Calculated properties

Task: estimate the HSE06 result for the (100) surface plane of B19 MoRh (film 13.1 angstroms in thickness).
Answer: calculated band gap 0.00 eV
In the lab, bulk MoRh (phase not stated) shows a band gap of 0 eV (a metal, no gap).